{"compound": "Ti6GaAs", "space_group": "P-6m2", "system": "+1% (0001) biaxial strain", "method": "SevenNet-l3i5 (machine-learned potential)", "strain energy [meV atom⁻¹]": 1.531, "mean biaxial stress (tension positive) [GPa]": 1.490}
{"compound": "In3NAs2", "space_group": "I-4m2", "method": "HSEsol", "calculated bandgap [eV]": 0.00}